Within DFT (PBE), CuPt-ordered InSb<sub>0.5</sub>As<sub>0.5</sub> is found to have a heat of formation of -0.16 eV/atom.

CeAuSb<sub>2</sub> (space group P4/nmm, tetragonal) was studied in DFT (r2SCAN), where its heat of formation equals -0.80 eV/atom.

RbZn2(BO3)Cl2 (space group R32) was studied in DFT (r2SCAN), where its heat of formation equals -2.04 eV/atom.

Cu7O8 (space group P-1) was studied in r2SCAN+rVV10, where its heat of formation equals -0.72 eV/atom.

Within r2SCAN+U, LaNiReO6 (space group P21/m) is found to have a heat of formation of -2.34 eV/atom.

Within r2SCAN+D4, AlMoO<sub>4</sub>(IO<sub>3</sub>) (space group P3, trigonal) is found to have a heat of formation of -1.75 eV/atom.

Ca<sub>3</sub>La<sub>2</sub>Si<sub>10</sub> (space group R-3m, rhombohedral) was studied in DFT (r2SCAN), where its heat of formation equals -0.48 eV/atom.

SrTi<sub>2</sub>O<sub>2</sub> (space group R-3m, rhombohedral) was studied in DFT (r2SCAN), where its heat of formation equals -2.16 eV/atom.

Within r2SCAN+rVV10, CaBiOCl<sub>3</sub> (space group Cmmm, orthorhombic) is found to have a heat of formation of -1.92 eV/atom.

Within DFT (PBE), BP3N6 (space group Cc) (no spin) is found to have a heat of formation of -0.34 eV/atom.

Ta<sub>3</sub>Ru<sub>2</sub>Rh (space group Pmma, orthorhombic) was studied in DFT (r2SCAN), where its heat of formation equals -0.39 eV/atom.

Within r2SCAN+D4, C6H2O2Cl4 (space group P21/c) is found to have a heat of formation of -0.36 eV/atom.